{"formula": "Zr4Co7Si6", "sg": "Im-3m, No. 229", "case": "point defect Sn_Si, doped with 16.7% tin", "xc": "DFT (r2SCAN)", "density of states within about 0.4 eV of the Fermi level [states/eV per atom]": 0.364}
{"formula": "ZrNb3C4", "sg": "R-3m, No. 166", "case": "point defect P_C (next to 6 Nb), 1/16 substitution", "xc": "DFT-PBE", "density of states within about 0.4 eV of the Fermi level [states/eV per atom]": 0.305}
{"formula": "YCo2B2", "sg": "I4/mmm, No. 139", "case": "point defect Pd_Co, 1/10 substitution", "xc": "DFT-PBEsol", "density of states within about 0.4 eV of the Fermi level [states/eV per atom]": 0.381}
{"formula": "HfTiSi4", "sg": "F222, No. 22", "xc": "DFT-PBE", "density of states within about 0.4 eV of the Fermi level [states/eV per atom]": 0.333}
{"formula": "RuCuAl", "sg": "Fmmm", "case": "neutral Cu vacancy, 24-atom cell", "xc": "DFT-PBEsol", "density of states within about 0.4 eV of the Fermi level [states/eV per atom]": 0.623}
{"formula": "SnSi2CGe2", "sg": "P1", "case": "Bi substituting for Sn (next to 2 C and 2 Ge), 1 in 6", "xc": "DFT-PBEsol", "density of states within about 0.4 eV of the Fermi level [states/eV per atom]": 0.163}
{"formula": "CoNi2PdSi8", "sg": "Pmm2, No. 25", "xc": "DFT-PBEsol", "density of states within about 0.4 eV of the Fermi level [states/eV per atom]": 0.227, "energy of mixing from CoNi3Si8 and CoPd3Si8 in the Pmmm structure [meV/atom]": 11.95}
{"formula": "SiC", "sg": "Pmm2, No. 25", "case": "(010) biaxial strain, ε∥ = +2.4%", "xc": "TPSS", "density of states within about 0.4 eV of the Fermi level [states/eV per atom]": 0.141}